Compound  Symmetry  Case  Theory  Remark  Result
interstitial H in the stack Ru(0001)/amorphous SiO<sub>2</sub>/Ru(0001), with 1.1 additional O/nm²  -  at a depth of 3.2 Å into the electrode from interface 2, 10.5×10¹³ cm⁻²  hybrid DFT (HSE06)  one site in one model; run without spin  net Bader charge of the H atom -0.21 e
3C-SiC  F-43m  S on C's site, charge +2, no free-carrier scattering, 1e20 defects/cm³  PBEsol (partly with r2SCAN force constants) + T-matrix and Boltzmann transport  the same calculation in r2SCAN missed its lab check on dopants that give free carriers; may not be converged in the phonon mesh  LTC at 300 K with the defect modelled solely by its mass difference ΔM 373 W m-1 K-1
clean GaN(0001)-2×2 with Ga adatoms  -  reaction HCl(g) → Cl* + H* (dissociative adsorption; Cl goes to the Ga adatom and H to the Ga rest atom) at an adatom and the nearest rest atom (bare Ga and bare Ga), 1.05 nm² cell  r2SCAN+rVV10  -  zero-point correction to E<sub>ads</sub> before reaction 0.03 eV; ΔZPE of reaction (separated reactants → product) 0.05 eV
gaseous AlH(OSiMe3)  -  name: hydrido(trimethylsiloxo)aluminium  r2SCAN-D4//ωB97X-D3(BJ)  not checked against measurements  vertical IP 7.65 eV; adiabatic ionization potential with rearrangement of the cation 6.49 eV; EA_vert 0.64 eV; adiabatic electron affinity (EA_a) 1.04 eV; vertical photodetachment energy of the anion 1.49 eV
ordered Hf<sub>0.5</sub>Zr<sub>0.5</sub>O<sub>2</sub>  Pc, No. 7  vacancy–H defect pair (V<sub>O</sub>–H<sub>i</sub>), ordered alloy, lowest-energy configuration for each charge state  hybrid DFT (HSE06)  the supercell may bias an open shell's anisotropy; not checked against measurements  change in formation energy per unit tensile biaxial strain in the (001) plane for charge state -2 with the Fermi level at the valence band maximum 70 meV/%; dE^f/dε under [100] uniaxial tension, charge state -2, E<sub>F</sub> = E<sub>V</sub> 53 meV/%
gas-phase reaction SiMe(NMe2)3 + HF → SiF(NMe2)3 + CH4  -  -  r2SCAN-D4//PBE0-D3(BJ)  -  molar enthalpy of reaction, Δ_rH_m, at 298 K -172.5 kJ mol⁻¹
single gas-phase pair of neutral Ti and Rh atoms  -  lowest-energy electronic solution found, head-on encounter, energy as E<sub>CM</sub>  scalar-relativistic CCSD(T)  not checked against measurements; less sure, as one determinant describes the pair poorly  minimum internuclear distance at a collision energy of 1 eV 1.531 Å; minimum internuclear distance at a collision energy of 3 eV 1.485 Å; minimum internuclear distance at a collision energy of 10 eV 1.381 Å
clean RuAl(110) surface  -  Cl atom (bonded to Al and 2 Ru of the surface; one of 2 alike) of reacted SnCl4 (split into Cl2Sn (on Ru) and 2 × Cl (on Al and Ru)), surface coverage 1.00 nm⁻²  r2SCAN on r2SCAN+rVV10 geometries  other products may be lower  Q<sub>Bader</sub> of Cl (ground state) -0.64 e; final-state partial charge on Cl from Bader analysis, including the charge of the core hole -0.11 e; number of electrons gained by the adsorbate on core-hole formation from Bader analysis, which overestimates the charge transfer 0.59
amorphous InGaZnO4 with 6.9 OH per nm²  -  etch step *In + *OH + HF(g) + NH3(g) → *In-F + H2O(g) + NH3(g) (HF turning OH into H2O, with NH3 as the proton's relay, with its F going to In), 1.16 nm² cell  HSE06-D3(BJ)//r2SCAN+rVV10  not checked against measurements; a barrierless path may exist; a higher saddle may lie on the way; one patch of a glass that a learned potential made; the saddle covers only a later part of the step; the surface is metastable, as it has a lower form  E<sub>TS</sub> − E<sub>IS</sub> 0.04 eV; E<sub>TS</sub> − E<sub>separated</sub> reactants -1.56 eV
gas-phase dissociative ionization e⁻ + CuH(hfac) → Cu(hfac)⁺ + H + 2 e⁻  -  hfac: hexafluoroacetylacetonato  r2SCAN-D4//ωB97X-D3(BJ)  not checked against measurements  0 K thermochemical threshold energy 10.49 eV
near-interface regular Ga–O bond, a-HfO<sub>2</sub> on a-InGa<sub>3</sub>Zn<sub>2</sub>O<sub>8</sub>  -  2.2 Å into the amorphous InGa3Zn2O8 from interface 1, total charge 0, reaction: Ga-O + HF → Ga-F + H-O  DFT (r2SCAN)  one path at one site in one model; the bonds that change differ from those named; an end point may not be fully relaxed; more than one step, with one saddle converged; the path dips below its start; the path dips below its end; the products have a lower arrangement; only H's modes are counted, with one too many at the saddle; not checked against measurements  zero-point energy contribution to the forward reaction barrier for hydrogen (¹H) 0.042 eV; zero-point energy contribution to the forward reaction barrier for deuterium 0.030 eV; ZPE(transition state) − ZPE(final state) for hydrogen 0.012 eV; ΔE<sub>ZPE</sub>,rev (D) 0.008 eV; zero-point vibrational energy (ZPVE) correction to the energy of reaction, with H 0.030 eV; reaction-energy shift from zero-point motion for ²H 0.021 eV
AlN(0001) with a full mixed monolayer on the first-layer Al atoms (75% OH, 25% H<sub>2</sub>O)  -  band of the O-H stretch of OH bonded to Al (2 modes per cell), cell area 1.0 nm²  r2SCAN+rVV10  the slab has an unscreened polarization field; noisy force constants  Cartesian force constant of the bonded pair projected onto the bond axis 49.1 eV/Å²
bare Ru(0001) surface  -  reaction H2 → H* + H*, supercell area 1.01 nm², p<sub>gas</sub> = 10 Pa  transition-state theory on rev-vdW-DF2//r2SCAN+rVV10  r2SCAN+rVV10 missed its lab check on barriers; assumes that the H is carried off; the adsorbed molecule has a nearly broken bond  log10 of the net rate per site in s⁻¹ at 150 °C, for this reaction in the absence of competing ones 5.3; log10 of the net rate per site in s⁻¹ at 250 °C, for this reaction in the absence of competing ones 5.2; log10 of the net rate per site in s⁻¹ at 350 °C, for this reaction in the absence of competing ones 5.2; log10 of the net rate per site in s⁻¹ at 450 °C, for this reaction in the absence of competing ones 5.1
gaseous Nb(O)Me⁻  -  quartet, anion of: methyloxoniobium  ωB97M-V//ωB97X-D3(BJ)  the doublet is spin-contaminated, so the true gap may differ much; a ground state's spin is unsure  change in electronic energy from quartet to doublet 0.00 eV
MoOCl<sub>3</sub> + CH<sub>3</sub>OH → MoO(CH<sub>3</sub>O)Cl<sub>2</sub> + HCl (gas-phase protonolysis)  -  -  collision-limit rate theory on r2SCAN-D4//ωB97X-D3(BJ)  the same calculation in ωB97M-V missed its lab check on rates; no saddle was found, and the real rate may be far lower  log10 rate constant (upper bound, cm3 molecule-1 s-1, 100 °C, high-P limit) -10.1; log10 rate constant (upper bound, cm3 molecule-1 s-1, 200 °C, high-P limit) -10.2; log10 rate constant (upper bound, cm3 molecule-1 s-1, 300 °C, high-P limit) -10.2; log10 rate constant (upper bound, cm3 molecule-1 s-1, 400 °C, high-P limit) -10.3
gas-phase ligand exchange WH2Cp2 + Al(CH3)3 → WH2(CH3)Cp + Al(CH3)2Cp  -  -  ωB97M-V//ωB97X-D3(BJ)  not checked against measurements; the saddle lies below the separated products; part of the path wasn't followed, so the barrier may be higher  298 K activation enthalpy for the singlet channel measured from the separated-reactant asymptote 139.6 kJ mol⁻¹